First-principles data

DFT-PBEsol run on CsCl-type neptunium arsenide in Pm-3m finished: Poisson's ratio from the Hill-averaged bulk and shear moduli = 0.370, aggregate compressional wave velocity VP = 3.429 km s⁻¹, shear sound speed (polycrystalline) = 1.557 km s⁻¹, elastic Debye temperature θD = 191.8 K
DFT-r2SCAN run on Ta3Os in Pm-3n finished: Poisson's ratio from the Hill-averaged bulk and shear moduli = 0.306, aggregate compressional wave velocity VP = 4.846 km s⁻¹, shear sound speed (polycrystalline) = 2.560 km s⁻¹, elastic Debye temperature θD = 331.3 K